DFT results

- unmodified iridium (111), ordered monolayer of the phosphonic acid C8H19O3P (R-PO(OH)2 → RPO3* + H2, R = octyl), 3.93 molecules/nm², 1 per cell: rev-vdW-DF2 (remark: not checked against measurements) work function of the uncoated surface 5.78 eV
- clean (110) facet of RuAl, ordered monolayer of the phosphonic acid C8H19O3P (R-PO(OH)2 → RPO3* + H2, R = octyl), 3.19 molecules/nm², 2 per cell: rev-vdW-DF2 (remark: not checked against measurements; r2SCAN+rVV10's magnetism here may be an artefact) work function of the uncoated surface 4.96 eV
- unmodified tantalum (110), ordered monolayer of the thiol C12H10S (R-SH → RS* + ½ H2, R = biphenyl-4-yl), 3.72 molecules/nm², 2 per cell: optB88-vdW on rev-vdW-DF2 geometries (remark: not checked against measurements; noisy by about 0.05 eV) work function of the uncoated surface 4.98 eV
- unmodified aluminum (111), ordered monolayer of the thiol C12H23F3S (R-SH → RS* + ½ H2, R = 12,12,12-trifluorododecyl), 4.84 molecules/nm², 1 per cell: BEEF-vdW on rev-vdW-DF2 geometries (remark: not checked against measurements) work function of the uncoated surface 4.32 eV